Task: estimate the r2SCAN+rVV10 result for monoclinic (P21/c) ZrO2 with La on 6.25% of the cation sites and compensating vacancies on 1.56% of the O sites, with the dopants filling adjacent cation planes in turn, normal to the polar phase's b axis (stress-free, Zr30La2O63 cell).
Answer: mean Born effective charge of La 4.31 e, mean Born effective charge of Zr 5.28 e and mean Born effective charge of O -2.65 e

Task: estimate the r2SCAN ΔSCF on r2SCAN+rVV10 geometries result for an O atom (bonded to W) of intact adsorbed WOF4 on α-cristobalite SiO2 (101) with silanol number αOH = 4.9 nm⁻² (single silanols) (surface coverage 0.61 nm⁻²) (remark: its lab check passed, but had no case like this).
Answer: core-level O 1s binding energy (from the vacuum level of the adsorbate-free surface, calibrated to one measured line) 538.24 eV, core-level O 1s binding-energy shift (relative to the substrate's own line) 0.27 eV, initial-state part of the O 1s shift (relative to the substrate's own line) 1.05 eV and final-state (screening) part of the O 1s shift (relative to the substrate's own line) -0.78 eV

Task: estimate the optB88-vdW//rev-vdW-DF2 result for *CH3CHCH2N(CH3)CH3 → *CH3CCH2N(CH3)CH3 + *H on the Ni/Si-terminated NiSi(111) facet (remark: the same calculation in rev-vdW-DF2 missed its lab check).
Answer: activation barrier from the adsorbed reactant 1.33 eV

Task: estimate the HSE06 on r2SCAN geometries result for a Ga atom (bonded to 4 O; 2.78 Å from the defect) at an O vacancy (charge +2; the missing O was bonded to 1 In, 1 Ga and 1 Zn; nearest metals In at 2.3 Å, Zn at 2.4 Å, Ga at 2.8 Å, In at 3.1 Å and Ga at 3.4 Å) in amorphous InGaZnO4 of low density (5.24 g/cm³) (remark: such values missed their lab check; a learned potential made the glass).
Answer: quadrupole coupling C_Q of ⁷¹Ga 26.2 MHz

Q: What does GGA-PBEsol give for the antipolar Pbca phase of HfO2 with 6.25% Ti substitution on the cation sublattice (film constrained in plane to the (111) net of the polar phase, biaxially strained by 0%, own lowest-energy orientation, alloy modeled by one Hf30Ti2O64 SQS) (remark: not checked against measurements)?
A: The shortest edge of the pseudocubic cell is 4.980 Å, the middle edge of the pseudocubic cell is 5.033 Å and the longest edge of the pseudocubic cell is 5.210 Å.

Task: estimate the r2SCAN-D4//ωB97X-D3(BJ) result for gaseous Hf(MeCp)(NMe2)2 (name: bis(dimethylamido)(methylcyclopentadienyl)hafnium) (remark: not checked against measurements; more diffuse functions might bind the anion more).
Answer: adiabatic electron affinity 0.06 eV and anion vertical detachment energy 0.11 eV

Task: estimate the r2SCAN-D4//ωB97X-D3(BJ) result for the vapor-phase conversion of Ni(CO)3 into NiH(SiH3)(CO)3 via SiH4 oxidative addition (remark: the same calculation in ωB97M-V missed its lab check on transition metals' reaction enthalpies; a species has a lower, rearranged form).
Answer: reaction enthalpy at 298 K -1.3 kJ/mol

Q: What does r2SCAN + Kubo-Greenwood on PBEsol geometries give for a random distribution of Si on the Co sublattice of CoSi [P213, cubic] (12.0 defects per 100 lattice sites, i.e. 24% of the Co sublattice, static lattice, directionally averaged) (remark: not checked against measurements; the lattice partly rebuilt itself on relaxing; a cell changed shape, which a film might not allow; not fully relaxed)?
A: The residual resistivity is 273 μΩ cm and the residual resistivity per defect concentration is 23 μΩ cm per % of sites.

Q: What does binary-encounter-Bethe (BEB) theory on Hartree-Fock orbitals with an ωB97M-V threshold give for gaseous TaO(NH2)2 (name: diamidooxotantalum) (remark: not checked against measurements; Hartree-Fock's electronic state may differ from DFT's)?
A: The electron-impact ionization rate coefficient (Maxwellian electrons, kT = 2 eV) is 4.5e-16 m³/s, the electron-impact ionization rate coefficient (Maxwellian electrons, kT = 3 eV) is 2.8e-15 m³/s, the electron-impact ionization rate coefficient (Maxwellian electrons, kT = 5 eV) is 1.6e-14 m³/s and the electron-impact ionization rate coefficient (Maxwellian electrons, kT = 10 eV) is 7.6e-14 m³/s.

Task: estimate the HSE result for a silicon atom occupying a hafnium lattice site in o-HfO2 [Pca21, orthorhombic] (energetically preferred configuration in each charge state) (remark: the supercell may bias an open shell's anisotropy; not checked against measurements).
Answer: slope of the formation energy with tensile biaxial strain in the (001) plane (charge -1, Fermi level at the valence band top) -69 meV/% and slope of the formation energy with tensile strain under uniaxial stress along [100] (charge -1, Fermi level at the valence band top) -1 meV/%

Q: What does r2SCAN with semicore states give for an O atom (bonded to 2 In and 1 Ga at 1.88 to 2.22 Å) in amorphous InGaZnO_x (In/Ga/Zn molar ratio 3/1/1) (pristine, quenched model 4) (remark: such values missed their lab check; a learned potential made the glass)?
A: The quadrupole coupling C_Q of ¹⁷O is 3.08 MHz.

Q: What does ωB97X-D3(BJ) give for the gas-phase TS for protolytic formation of Co(CH3O)(CO)3 from Co(CH2CHCH2)(CO)3 and CH3OH with release of CH3CHCH2 (singlet pathway)?
A: The magnitude of the imaginary frequency is 1362 cm-1 and the total Hirshfeld charge on the first reactant's atoms is 0.00 e.

Q: What does LAK on r2SCAN geometries give for an O atom (bonded to 2 In and 1 Ga; 2.41 Å from the defect) at interstitial H (charge -1; as H on metal; nearest metals Ga at 1.5 Å, In at 2.3 Å, In at 2.9 Å, In at 3.1 Å and In at 3.3 Å) in amorphous InGaZnO_x (In/Ga/Zn molar ratio 2/1/1) (remark: such values missed their lab check; a learned potential made the glass; usually not the lowest form at this charge; includes a lasting rearrangement of the glass)?
A: The quadrupole coupling C_Q of ¹⁷O is 5.52 MHz.

Task: estimate the r2SCAN+rVV10 result for S adsorbed on clean RuAl(110), coverage 8.0 nm⁻² (surface area of 1.00 nm² per cell) (remark: r2SCAN+rVV10's magnetism here may be an artefact).
Answer: mean Bader charge (added S bonded to 1 Al and 2 Ru) -0.72 e, mean S-Ru bond length (added S bonded to 1 Al and 2 Ru) 2.316 Å and mean S-Al bond length (added S bonded to 1 Al and 2 Ru) 2.347 Å

Task: estimate the r2SCAN+rVV10 result for t-ZrO2 (space group P42/nmc) co-doped with 12.5% Y and 6.25% Ge on cation sites plus 3.12% compensating V_O per O site (σ = 0, single SQS configuration, Zr26Y4Ge2O62).
Answer: volume per cation site 33.75 Å³

Task: estimate the a collision-limit estimate on ωB97M-V//PBE0-D3(BJ) with Lindemann falloff result for the gas-phase reaction SiH3OCH(CH2N(CH3)2)(CH3) → CH3N(CH2)CH3 + SiH3OCHCH3 (remark: not checked against measurements).
Answer: log10 of an upper bound on the rate constant in s⁻¹ (300 °C, in 100 Pa of N2) -8.6

Task: estimate the r2SCAN+rVV10 result for polar orthorhombic (Pca21) ZrO2 with Er on 18.8% of the cation sites and compensating vacancies on 4.69% of the O sites (stress-free, one quasi-random Zr26Er6O61 cell, uniform polarization reversal through the tetragonal structure) (remark: not checked against measurements; the polar phase is strongly distorted; a more distorted form of the stress-free polar phase is lower; the tetragonal structure is distorted; the reversed state isn't stable).
Answer: barrier to reach the tetragonal phase 11.3 meV per formula unit

Q: What does PW6B95-D3(BJ)//ωB97X-D3(BJ) give for the gas-phase abstraction Cu(iPr-amd) + Cl → Cu(CH3CH(CH3)NC(CH3)NC(CH3)CH3) + HCl (iPr-amd: N,N'-diisopropylacetamidinate) (remark: the same calculation in ωB97M-V missed its lab check on transition metals' reaction enthalpies)?
A: The reaction enthalpy at 298 K is -103.0 kJ/mol.

Q: What does ωB97M-V//ωB97X-D3(BJ) give for gaseous Rh(CO)(PH3)⁺ (singlet, cation of: carbonyl(phosphine)rhodium) (remark: a ground state's spin is unsure)?
A: The electronic energy of the triplet relative to the singlet is 0.09 eV.

Task: estimate the r²SCAN result for an O vacancy with added S near the interface of amorphous Al2O3 on amorphous InGaZn4O7 (0.2 Å into the amorphous Al2O3 from interface 1) (remark: one site in one model; a nearby site is lower; a lower state of another sort isn't counted; not checked against measurements).
Answer: binding energy (positive if bound) relative to a free S atom (charge +1 before and after) 3.52 eV

Task: estimate the rev-vdW-DF2 result for Ga in place of one Si atom 0.6 Å below the Si-terminated hexagonal MoSi2(10-11) surface (remark: this method missed its lab check on pure metals).
Answer: substitution energy (Ga taken from gaseous GaH3 minus 3/2 H2, Si returned to solid Si) -1.50 eV and segregation energy (from the like site 4.5 Å deep, negative if this site is favored) -0.51 eV

Q: What does rev-vdW-DF2 give for SiH3SiH2 on F-precovered Ir(111) (11.6 F/nm²) (in-plane cell area 1.03 nm²) (remark: a bond is so stretched that an adsorbate may be little more than its pieces)?
A: The net Bader charge on the adsorbate is 1.28 e, the work function change on adsorption is -1.27 eV and the highest harmonic wavenumber of the adsorbate is 2233 cm-1.

Q: What does harmonic transition-state theory on rev-vdW-DF2 give for H atom transfer from adsorbed AlHCl2 to the Al-terminated Al3Ti(110) surface, leaving AlCl2* (remark: this method missed its lab check on barriers)?
A: The log10 of the forward rate constant in s⁻¹ (200 °C) is 9.8, the log10 of the forward rate constant in s⁻¹ (300 °C) is 10.5, the log10 of the forward rate constant in s⁻¹ (400 °C) is 11.0, the log10 of the backward rate constant in s⁻¹ (300 °C, per site at unit coverages) is 10.1 and the log10 of the reaction probability per collision from the gas (300 °C) is 0.0.

Q: What does DD-RSH-CAM give for an yttrium atom occupying a hafnium lattice site in HfZrO4 [Cmmm, orthorhombic] (remark: a lower state may be missing; a further charge may be stable; this method missed its lab check)?
A: The lowest stable charge is -1 e.

Task: estimate the r2SCAN-D4/SMD//B3LYP-D4 with 12 explicit outer waters result for the ligand exchange reaction [In(H2O)6]³⁺ + C2H3N4⁻ → [In(C2H4N4)(OH)(H2O)4]²⁺ + H2O in water (ligand, in any protonation state: 3-amino-1,2,4-triazole) (remark: the same calculation in ωB97M-V/SMD missed its lab check; the method's mean absolute error on like measurements is 1.9 log units).
Answer: log10 of the binding constant at 25 °C 11.7

Task: estimate the r2SCAN+rVV10 result for a surface Ru atom (bonded to O and 9 Ru, and to 2 C of the adsorbate; 1.0 Å below the adsorbate-free surface's top heavy atom) beside intact adsorbed 3-hexyne on Ru(0001), with a quarter layer of O in hcp hollows (2×2) (coverage 0.99 per nm²).
Answer: bond length Ru-O 2.04 Å, shortest bond length Ru-Ru 2.60 Å, longest bond length Ru-Ru 2.84 Å, shortest bond length Ru-C (to the adsorbate) 2.20 Å and longest bond length Ru-C (to the adsorbate) 2.21 Å

Q: What does rev-vdW-DF2 give for the dissociation of adsorbed Al(CH3CH(CH2)CH3)F2 into adsorbed Al(CH3CH(CH2)CH3)F and F on Al/Rh-terminated RhAl(110) (remark: this method missed its lab check)?
A: The activation barrier from the adsorbed reactant is 0.67 eV and the energy of the transition state relative to the gas-phase reactant is -1.34 eV.

Task: estimate the detailed balance with unit sticking on r2SCAN+rVV10//rev-vdW-DF2 result for c-[CH(SiH3)CHCHCHCH] adsorbed on NiSi2(111) with Si termination (remark: the same calculation in rev-vdW-DF2 missed its lab check on binding energies).
Answer: log10 of the desorption rate constant in s⁻¹ (200 °C) 3.2, log10 of the desorption rate constant in s⁻¹ (300 °C) 5.8 and log10 of the desorption rate constant in s⁻¹ (400 °C) 7.6

Task: estimate the r2SCAN-D4//PBE0-D3(BJ) result for the gas-phase reaction Cd(NEt2)2 → Cd(NHEt)(NEt2) + C2H4 (remark: not checked against measurements; a lower saddle may have been missed).
Answer: activation enthalpy at 298 K (one step) 233.0 kJ/mol

Task: estimate the r2SCAN + Boltzmann transport with a constant relaxation time result for Ir3Ge7 [Im-3m, cubic] (relaxed using the r2SCAN functional) (remark: this method missed its lab check on Hall coefficients for a constant mean free path).
Answer: ordinary weak-field Hall coefficient at 295 K (negative if electron-like) 122 ×10⁻¹⁰ m³/C

Task: estimate the optB88-vdW on rev-vdW-DF2 geometries result for an ordered monolayer of the alkyne C6H10 (R-C≡CH → RCC* + ½ H2, R = butyl) on adsorbate-free W(110) surface (Γ = 3.54 molecules nm⁻², 1/cell) (remark: this kind of calculation missed its lab check; such changes were mostly too negative; noisy by about 0.05 eV).
Answer: change in work function on coating -1.06 eV

Task: estimate the ωB97M-V//ωB97X-D3(BJ) result for the gas-phase dissociative ionization e⁻ + Ge(OH)(Me-amd) → Ge(Me-amd) + OH⁺ + 2 e⁻ (Me-amd: N,N'-dimethylacetamidinato) (remark: not checked against measurements).
Answer: thermochemical threshold energy at 0 K 17.13 eV